Heusler FeCo2Ge (space group Fm-3m), -1.2% uniaxial strain along [110] by r2SCAN meta-GGA -> crystal density 8.864 g cm⁻³, mean NN distance 2.456 Å, minimum first-shell distance around Ge 2.455 Å, longest Ge bond length in the first coordination shell 2.476 Å, average strain perpendicular to the loading direction 0.361 %
HfV$_{2}$C (space group No. 65) by r2SCAN meta-GGA -> crystal density 8.948 g cm⁻³, mean NN distance 2.082 Å, unit cell dimension a 4.580 Å, cell length b 8.045 Å, length of lattice vector c 2.945 Å, mean distance d$_{avg}$ of the 2 nearest atoms from the V site 2.013 Å